DFT results

Crystal & Space group & System & Functional & Remark & Result \\
\hline
Hf3S3Se2Te & #146 & - & HSE06+D3(BJ) & - & lowest zone-center optical phonon frequency (negative if imaginary) 61.34 cm⁻¹ \\
wolframite-type ScTaO4 & #13 & under uniaxial strain of -3% in the [010] direction & DFT (PBEsol) & - & total energy per atom referenced to zero strain 5.487 meV/atom; σ (uniaxial, tension positive) -5.067 GPa \\
ordered SrS0.5Se0.5 & #160 & - & PBEsol+D3(BJ) & - & energy difference ΔE with respect to the P4/mmm phase 76.33 meV/atom \\
ordered TaAs0.5P0.5 & #44 & - & r2SCAN meta-GGA & - & lattice parameter along the a axis 3.364 angstrom; unit cell dimension b 3.398 angstrom; c lattice constant 11.57 angstrom; calculated density 11.75 g/cm³; mean nearest-neighbour (NN) spacing 2.550 angstrom \\
Ga4B2As5Sb & P3m1 & - & PET-MAD-S 1.6 (machine-learned potential) & - & volume per atom 20.4 A^3/atom \\
TiRe3S6Te2 & #156 & - & DFT (PBEsol) & doubtful: it includes the strain energy of another functional's geometry & formation energy from the elements -0.42 eV atom⁻¹ \\
SnGe8C & #160 & - & SCAN+rVV10 & - & volume per atom 21.5 A^3/atom \\
CsSn2F5 & #139 & using the CsPb2F5 cell parameters & r2SCAN meta-GGA & - & mean nearest-neighbour (NN) spacing 2.396 angstrom; avg. NN distance at the Sn site (5 neighbors) 2.354 angstrom \\
MgCoGa & #107 & using the MgRuGa cell parameters & DFT-LDA & - & electronic DOS in a window of about ±0.2 eV centered on the Fermi energy 0.597 states/eV per atom; Fermi-surface average of v_F 3.813 10⁵ m/s; spin polarization near the Fermi level -3.87 %; highest spin magnetic moment among all atomic sites 0.603 μB \\
Ti2CoAl3 & #166 & using the Ti2AgAl3 cell parameters & SevenNet-0 (machine-learned potential) & - & lowest zone-center optical phonon frequency (negative if imaginary) -77.62 cm⁻¹ \\
MgSnPBi & #24 & - & DFT-LDA & - & formation energy from the elements -0.11 eV atom⁻¹ \\
SnSeTe & P-3m1 & - & rVV10 & - & electronic DOS in a window of about ±0.2 eV centered on the Fermi energy 0.658 states/eV per atom \\
BaLa2O4 & #63 & - & evGW0@PBEsol & - & calculated E_g^dir 4.263 eV \\
ZrNi2Si2 & #139 & - & PBEsol+DMFT & - & max. long-lived d moment (PM state) 0.059 μB; largest instantaneous d-shell moment m_inst 0.966 μB; QP mass enhancement 1.139 \\
ordered Ga0.5Al0.5P & #115 & under uniaxial strain of +1.5% in the [100] direction & PET-OMat-S (machine-learned potential) & - & volume per atom 21.0 A^3/atom \\
Sr2AuP & #225 & - & AM05 & doubtful: it includes the strain energy of another functional's geometry & formation energy from the elements -0.85 eV atom⁻¹ \\
SiP & #164 & (0001) biaxial strain, ε = +2% & PET-OMat-S+D3(BJ) (machine-learned potential) & - & total energy per atom referenced to zero strain 8.662 meV/atom; mean in-plane stress σ_∥ (positive = tensile) 3.534 GPa \\
Ga8TeSe7 & P3m1 & +0.75% uniaxial strain along [11-20] & GLLB-SC & - & calculated E_g^dir 1.120 eV \\
ZrRuSn & P-62m & - & PET-OMat-S (machine-learned potential) & - & bulk modulus K 147 GPa \\
Zn2Si2P3Sb & C2 & on the lattice of Cd2Si2P3Sb & AM05 & - & calculated E_g^dir 0.677 eV \\
Ag2Cu2TiS4 & I-42m & - & HISS & - & calculated E_g^dir 3.213 eV; directionally averaged hole effective mass (harmonic mean) 1.020 m_e; Hill shear modulus 22.51 GPa; VRH Young's modulus 59.62 GPa; c11 93.72 GPa; c12 34.47 GPa \\
HfZrTiS6 & #8 & under uniaxial strain of -2.4% in the [010] direction & rVV10 & - & total energy per atom referenced to zero strain 5.317 meV/atom; σ (uniaxial, tension positive) -3.305 GPa \\
V4NbC4 & #87 & - & DFT-LDA & - & electronic DOS in a window of about ±0.2 eV centered on the Fermi energy 0.698 states/eV per atom \\
Cu2CdGeSTe3 & #8 & - & r2SCAN meta-GGA & - & lowest zone-center optical phonon frequency (negative if imaginary) 47.44 cm⁻¹ \\